{"compound": "monoclinic InGaO3", "space_group": "C2/m", "system": "(100) surface", "method": "the study of adsorption in HSE06 (starting from r2SCAN's structures)", "remark": "at this coverage", "adsorption energy of H by HSE06 [eV]": 0.85}
{"compound": "Li2Sr4MgZn3Ga2N8", "space_group": "P1", "system": "(102) surface, slab: large", "method": "the study of adsorption in HSE06 (starting from r2SCAN's structures)", "remark": "on one of two sides that nearly tie; at this coverage", "adsorption energy of H by HSE06 [eV]": -0.24}
{"compound": "CuTaN₂ (100)", "space_group": "Pna2₁", "system": "slab: large", "method": "the study of adsorption in HSE06 (starting from r2SCAN's structures)", "adsorption energy of H by HSE06 [eV]": -0.59}
{"compound": "D022 WNi₃ (112)", "method": "the study of adsorption in HSE06 (starting from r2SCAN's structures)", "adsorption energy of H by HSE06 [eV]": -0.99, "adsorption energy of Cl by HSE06 [eV]": -1.93, "adsorption energy of H less that of Cl by HSE06 [eV]": 0.94}
{"compound": "Nb₂MoIn (001)", "space_group": "P4/nmm", "method": "the study of adsorption in HSE06 (starting from r2SCAN's structures)", "adsorption energy of H by HSE06 [eV]": 0.25}
{"compound": "Pt₃In₂ (0001)", "space_group": "P6₃/mmc", "method": "the study of adsorption in HSE06 (starting from r2SCAN's structures)", "adsorption energy of H by HSE06 [eV]": -0.69, "adsorption energy of S by HSE06 [eV]": -0.33, "adsorption energy of H less that of S by HSE06 [eV]": -0.36}
{"compound": "ScNiBC (111)", "space_group": "P4/nmm", "method": "the study of adsorption in HSE06 (starting from r2SCAN's structures)", "adsorption energy of H by HSE06 [eV]": -0.85, "adsorption energy of CO by HSE06 [eV]": -1.64, "adsorption energy of H less that of CO by HSE06 [eV]": 0.79}
{"compound": "La₂Pd₃Ga₇ (101̄0)", "space_group": "P6̄m2", "method": "the study of adsorption in HSE06 (starting from r2SCAN's structures)", "adsorption energy of H by HSE06 [eV]": -0.41, "adsorption energy of CO by HSE06 [eV]": -0.72, "adsorption energy of H less that of CO by HSE06 [eV]": 0.31}
{"compound": "Rh₂Pt₈Si₅ (001)", "space_group": "I4/mmm", "method": "the study of adsorption in HSE06 (starting from r2SCAN's structures)", "adsorption energy of H by HSE06 [eV]": -0.38, "adsorption energy of H less that of S by HSE06 [eV]": 0.10}
{"compound": "TmTa2Pt15Sn2", "space_group": "P4/mmm", "system": "(001) surface", "method": "the study of adsorption in HSE06 (starting from r2SCAN's structures)", "adsorption energy of H by HSE06 [eV]": -0.71, "adsorption energy of S by HSE06 [eV]": -2.18, "adsorption energy of H less that of S by HSE06 [eV]": 1.47}
{"compound": "Mg₂Nb₃N₅ (103)", "space_group": "C2/m", "method": "the study of adsorption in HSE06 (starting from r2SCAN's structures)", "adsorption energy of H by HSE06 [eV]": -0.45, "adsorption energy of Cl by HSE06 [eV]": -1.90, "adsorption energy of H less that of Cl by HSE06 [eV]": 1.44}
{"compound": "Hf₃Au₂C₂ (0001)", "space_group": "R3̄m", "method": "the study of adsorption in HSE06 (starting from r2SCAN's structures)", "adsorption energy of H by HSE06 [eV]": 0.27, "adsorption energy of OH by HSE06 [eV]": 0.38, "adsorption energy of H less that of OH by HSE06 [eV]": -0.11}
{"compound": "Hf₃TaSi₆As₂ (001)", "space_group": "P1̄", "method": "the study of adsorption in HSE06 (starting from r2SCAN's structures)", "adsorption energy of H by HSE06 [eV]": -0.12, "adsorption energy of OH by HSE06 [eV]": 0.56, "adsorption energy of H less that of OH by HSE06 [eV]": -0.68}
{"compound": "MnP-type PtSi (011)", "method": "the study of adsorption in HSE06 (starting from r2SCAN's structures)", "adsorption energy of H by HSE06 [eV]": -0.87, "adsorption energy of CO by HSE06 [eV]": -0.54, "adsorption energy of H less that of CO by HSE06 [eV]": -0.33}
{"compound": "ZnGeO₃ ilmenite (0001)", "method": "the study of adsorption in HSE06 (starting from r2SCAN's structures)", "remark": "at this coverage", "adsorption energy of H by HSE06 [eV]": 1.33}
{"compound": "TaGe2", "space_group": "P6222", "system": "(11-21) surface", "method": "the study of adsorption in HSE06 (starting from r2SCAN's structures)", "adsorption energy of H by HSE06 [eV]": -0.36, "adsorption energy of Cl by HSE06 [eV]": -1.87, "adsorption energy of H less that of Cl by HSE06 [eV]": 1.52}
{"compound": "Ni₁₀Pt₆SiTe₃₁ (0001)", "space_group": "P3m1", "method": "the study of adsorption in HSE06 (starting from r2SCAN's structures)", "adsorption energy of H by HSE06 [eV]": -0.62, "adsorption energy of S by HSE06 [eV]": -0.39, "adsorption energy of H less that of S by HSE06 [eV]": -0.23}
{"compound": "CdI2-type MnO₂ (0001)", "system": "slab: large", "method": "the study of adsorption in HSE06 (starting from r2SCAN's structures)", "adsorption energy of H by HSE06 [eV]": -0.93}
{"compound": "AgScZrTiTe6", "space_group": "P312", "system": "(0001) surface", "method": "the study of adsorption in HSE06 (starting from r2SCAN's structures)", "adsorption energy of H by HSE06 [eV]": 1.09, "adsorption energy of CO by HSE06 [eV]": -0.63, "adsorption energy of H less that of CO by HSE06 [eV]": 1.72}
{"compound": "Pd₆PtAu₂Cd₉ (313)", "space_group": "Cmmm", "method": "the study of adsorption in HSE06 (starting from r2SCAN's structures)", "adsorption energy of H by HSE06 [eV]": -0.28, "adsorption energy of S by HSE06 [eV]": -0.71, "adsorption energy of H less that of S by HSE06 [eV]": 0.42}
{"compound": "Sr2Bi2O5", "space_group": "P21/m", "system": "(100) surface", "method": "the study of adsorption in HSE06 (starting from r2SCAN's structures)", "adsorption energy of H by HSE06 [eV]": 0.64}
{"compound": "K2TiSb2S6", "space_group": "P-3", "system": "(0001) surface, slab: large", "method": "the study of adsorption in HSE06 (starting from r2SCAN+rVV10's structures)", "adsorption energy of H by HSE06 [eV]": 0.36}
{"compound": "Tm3TaPt12", "space_group": "P4/mmm", "system": "(114) surface", "method": "the study of adsorption in HSE06 (starting from r2SCAN's structures)", "adsorption energy of H by HSE06 [eV]": -1.05, "adsorption energy of S by HSE06 [eV]": -2.21, "adsorption energy of H less that of S by HSE06 [eV]": 1.16}
{"compound": "SrCa₂Al₆C₆ (21̄1̄1)", "space_group": "P3̄1m", "system": "slab: large", "method": "the study of adsorption in HSE06 (starting from r2SCAN's structures)", "adsorption energy of H by HSE06 [eV]": -0.16}
{"compound": "α-V₂O₅ (001)", "method": "the study of adsorption in HSE06 (starting from r2SCAN+rVV10's structures)", "adsorption energy of H by HSE06 [eV]": -0.76}
{"compound": "Bi2Al4O9", "space_group": "Pbam", "system": "(001) surface", "method": "the study of adsorption in HSE06 (starting from r2SCAN's structures)", "adsorption energy of H by HSE06 [eV]": 0.32}
{"compound": "Ni4CuGa3", "space_group": "Im-3m", "system": "(110) surface", "method": "the study of adsorption in HSE06 (starting from r2SCAN's structures)", "adsorption energy of H by HSE06 [eV]": -0.66, "adsorption energy of CH3 by HSE06 [eV]": 0.75, "adsorption energy of H less that of CH3 by HSE06 [eV]": -1.41}
{"compound": "Ti₃Al₅ (001)", "space_group": "C2/m", "method": "the study of adsorption in HSE06 (starting from r2SCAN's structures)", "adsorption energy of H by HSE06 [eV]": -0.49, "adsorption energy of N by HSE06 [eV]": -1.41, "adsorption energy of H less that of N by HSE06 [eV]": 0.92}
{"compound": "MnAs₂O₆ (0001)", "space_group": "P6₃/mcm", "system": "slab: large", "method": "the study of adsorption in HSE06 (starting from r2SCAN's structures)", "adsorption energy of H by HSE06 [eV]": 1.25}
{"compound": "Cu₂NiSn (010)", "space_group": "Pmn2₁", "method": "the study of adsorption in HSE06 (starting from r2SCAN's structures)", "adsorption energy of H by HSE06 [eV]": -0.43}
{"compound": "Ti₂₈Au₁₂Si₂C₂₁ (001)", "space_group": "P1̄", "method": "the study of adsorption in HSE06 (starting from r2SCAN's structures)", "adsorption energy of H by HSE06 [eV]": -0.37, "adsorption energy of Cl by HSE06 [eV]": -0.97, "adsorption energy of H less that of Cl by HSE06 [eV]": 0.61}
{"compound": "TaNbC₂ (001)", "space_group": "P4/nmm", "method": "the study of adsorption in HSE06 (starting from r2SCAN's structures)", "adsorption energy of H by HSE06 [eV]": 0.14}